Computed values

1. orthorhombic La₂RhAgZn₄ intermetallic (space group Amm2, orthorhombic): DFT (r2SCAN) mean La Bader volume 22.3 Å³, mean Rh Bader volume 22.2 Å³, mean Ag Bader volume 21.6 Å³, mean Zn Bader volume 18.0 Å³
2. Ca5Ag4 (space group P21/c): DFT (r2SCAN) mean Ca Bader volume 16.6 Å³, mean Ag Bader volume 42.2 Å³